a-InGaZnO$_4$ (low density, 5.53 g/cc), O atom (neighbours Ga at 1.84 Å (which has 4 O), Ga at 1.85 Å (4 O), Zn at 2.05 Å (5 O); 3.44 Å from the defect) at an O vacancy (charge 0; the missing O was bonded to 2 In and 1 Ga; nearest metals In at 1.5 Å, In at 2.0 Å, Ga at 2.9 Å, Ga at 3.2 Å and In at 3.2 Å); HSE06 on r²SCAN geometries (remark: such values missed their lab check; a learned potential made the glass); C_Q(¹⁷O): -5.16 MHz; EFG asymmetry parameter η: 0.83